{"formula": "In2GaAsSb2", "sg": "Imm2", "xc": "PET-OMat-S (machine-learned potential)", "volume [Å3/atom]": 31.9}
{"formula": "monoclinic Hf2SSe3", "sg": "C2/m", "case": "two-dimensional structure, 3 layers thick", "xc": "PBE+D3(BJ)", "electron affinity (EA) [eV]": 5.11}
{"formula": "orthorhombic TaWN2(100) surface", "sg": "Imm2", "case": "4.3 Å thick film", "xc": "DFT (PBEsol)", "surface formation energy [J m-2]": 2.94}
{"formula": "trigonal In4Ga2PAs5", "sg": "P3m1", "case": "tin-for-arsenic substitution (Sn_As) (site 2 of 5), 1 in every 15 substituted", "xc": "LAK", "remark": "doubtful: the moment doesn't fit the electron count, so bands are partly filled on this k-mesh", "net magnetic moment of the simulation cell (spin only) [μ_B]": 0.748, "maximum spin magnetic moment on a single atom [μ_B]": 0.233}
{"formula": "monoclinic Sb4SeS3I4", "sg": "Pm", "xc": "PET-OMat-S+D3(BJ) (machine-learned potential)", "ΔE_f [eV atom⁻¹]": -0.53}
{"formula": "vacancy-ordered double perovskite Cs2SnI6(111) surface", "case": "13.3 Å thick film", "xc": "r2SCAN meta-GGA", "avg. NN distance r_NN [angstrom]": 3.149, "extent of the slab's atomic coordinates along the surface normal [angstrom]": 10.16, "shortest interatomic distance d_min [angstrom]": 2.875}
{"formula": "cubic MgNi2Ga(110) surface", "sg": "Fm-3m", "case": "4.1 Å thick film", "xc": "r2SCAN meta-GGA", "avg. NN distance r_NN [angstrom]": 2.466, "extent of the slab's atomic coordinates along the surface normal [angstrom]": 2.975, "shortest interatomic distance d_min [angstrom]": 2.437}
{"formula": "Ge5Si", "sg": "P21", "case": "neutral Ge vacancy (site 2 of 4), 24-atom cell", "xc": "revPBE", "computed E_gap (HOMO-LUMO) [eV]": 0.000}